1. clean (111)-oriented platinum surface, one impact of a neutral 4 eV Xe atom, incident angle 45° (0° = normal), undeflected path 1.53 Å from one Pt and 1.54 Å from a second, both in the top layer, sample at 0 K, depths referenced to the topmost host atom, negative outward: r2SCAN molecular dynamics (remark: one trajectory, not a mean) distance between the projectile and the closest atom at time 148.3 fs 2.32 angstrom, distance between the projectile and the closest atom at time 172.3 fs 2.50 angstrom, distance between the projectile and the closest atom at time 244.3 fs 3.05 angstrom, distance between the projectile and the closest atom at time 316.3 fs 3.87 angstrom, distance between the projectile and the closest atom at time 352.3 fs 4.02 angstrom, distance between the projectile and the closest atom at time 424.3 fs 4.63 angstrom
2. clean Si(100) (p(2×2), buckled dimers), one impact of a neutral 50 eV Ar atom, incident at 75° from the normal, on a line that passes 1.56 Å from Si at the top and 1.55 Å from Si 0.7 Å below the top, slab at 0 K, depths below the host's highest atom, negative above it: r2SCAN molecular dynamics (remark: one trajectory, not a mean) distance between the projectile and the closest atom at time 132.9 fs 3.83 angstrom
3. clean (100)-oriented tungsten surface, one impact of a neutral 25 eV He atom, projectile launched perpendicular to the surface, aimed to miss top-layer tungsten by 1.27 Å and tungsten 1.5 Å deep by 1.01 Å, 0 K substrate, depths taken from the highest host atom, negative above it: r2SCAN molecular dynamics (remark: one trajectory, not a mean) distance between the projectile and the closest atom at time 12.4 fs 1.15 angstrom, distance between the projectile and the closest atom at time 13.7 fs 1.02 angstrom, distance between the projectile and the closest atom at time 19 fs 1.20 angstrom, distance between the projectile and the closest atom at time 23.5 fs 2.39 angstrom, distance between the projectile and the closest atom at time 27.6 fs 2.84 angstrom, distance between the projectile and the closest atom at time 31.7 fs 3.66 angstrom